| Formula | Symmetry | Case | Functional | Remark | Density of states within about 0.4 eV of the Fermi energy [states/eV per atom] |
|---|---|---|---|---|---|
| Ti4GeC2P | P-6m2, hexagonal | - | v2-sregTM | - | 0.402 |
| CoIn2 | I4/mcm, tetragonal | - | HISS | doubtful | 0.417 |
| TaNiP | Pnma, orthorhombic | - | v2-sregTM | - | 0.340 |
| Nb5V5Pd2 | Pmma, orthorhombic | superlattice with a 2 + 2 repeat | GGA-PBEsol | - | 1.069 |